Calculated properties

| Compound | Symmetry | Functional | Bulk modulus [GPa] | measured |
|---|---|---|---|---|
| RbTlMg2F6 | P4/mmm | PET-MAD-S 1.6 (machine-learned potential) | 72 | - |
| IrSn2 | Fm-3m | DFT (r2SCAN) | 129 | - |
| GaBP2 | #156 | DFT-PBE | 103 | - |
| W4GeC3 | #215 | MACE-MPA-0 (machine-learned potential) | 107 | - |
| CsCl-type CsBr | Pm-3m | DFT (r2SCAN) | 16 | bulk modulus 15.9 GPa (single crystal, 293 K, from single-crystal elastic constants) |
| AuAg7 | #25 | MACE-MPA-0 (machine-learned potential) | 84 | - |
| ordered Ga0.5Al0.5Sb | #160 | DFT-PBE | 47 | - |
| CdI2-type tin diselenide | - | PBE+D3(BJ) | 34 | - |
| CdMnO2 | #12 | DFT-PBE | 136 | - |
| CsSnI2Br perovskite | #123 | PET-MAD-S 1.6 (machine-learned potential) | 17 | - |
| ordered Mg0.25Cd0.5Zn0.25O | #156 | SevenNet-0 (machine-learned potential) | 102 | - |
| In4AsN3 | P-43m | GFN1-xTB (tight binding) | 70 | - |